RPA, on RPBE's structures run on Mo3Ir (Pm-3n), (100) surface finished: E_ads^RPA(CO) = -1.78 eV
r2SCAN+rVV10 run on CdZn4Te4Se (Imm2), neutral Se vacancy defect (v_Se) finished: net moment change per monovacancy (ΔM_vac) = 0.00 Bohr magnetons
DFT (r2SCAN) run on BaLa2O4 (Fd-3m) finished: shear elastic modulus = 28 GPa, Young's modulus = 76 GPa
DFT (r2SCAN) run on Fe13Si3 (Pm-3m) finished: lowest formation energy of an A_B + B_A antisite defect pair = -0.12 eV
DFT (r2SCAN) run on (1 1 0) Ti4TaAl3 surface (I4/mcm) finished: surface energy per unit area = 1.98 J/m2
DFT (r2SCAN) run on CuNiSe2 (P3m1) finished: crystallographic density D_x = 6.48 g/cm^3, E_compound − E_competing phases = 94 meV atom⁻¹, E_coh = 3.60 eV atom⁻¹, density of states at the Fermi level = 0.49 per eV per atom
DFT (r2SCAN) run on Mg15RuSi16O48 (Cm) finished: compression modulus = 222 GPa
DFT (r2SCAN) run on (0 2 1) ScNiCu surface (Cmcm), spin-restricted finished: vacuum work function = 3.35 eV
DFT (r2SCAN) run on garnet-type Na3Ga3Te2O12 finished: shear elastic modulus = 64 GPa, Young's modulus = 161 GPa
DFT (r2SCAN) run on Ag3AuIn (Pnma) finished: E_form = -0.07 eV atom⁻¹
DFT (r2SCAN) run on Mg3BN3 (P63/mmc), interstitial Cu finished: excess volume of the cell with one added Cu atom over the pristine cell = 11.9 Å3, net cell magnetic moment change ΔM for one added Cu atom = 0.00 Bohr magnetons
DFT (r2SCAN) run on Zr2GaC (P63/mmc) finished: crystallographic density D_x = 6.45 g/cm^3, E_compound − E_competing phases = 38 meV atom⁻¹, E_coh = 6.29 eV atom⁻¹, density of states at the Fermi level = 0.30 per eV per atom